Computed values

At the r2SCAN meta-GGA level, hexagonal FeNiP [P-62m] shows a cell volume per atom of 11 A^3/atom. At the DFT (PBE) level, hexagonal CsAu4Sn5 [P-6m2] shows a cell volume per atom of 28 A^3/atom. According to r2SCAN+rVV10, orthorhombic Rb2Yb5Si12 [Immm] has a cell volume per atom of 21 A^3/atom. According to r2SCAN+rVV10, orthorhombic Ac2Ni2Hg [Cmmm] has a cell volume per atom of 25 A^3/atom.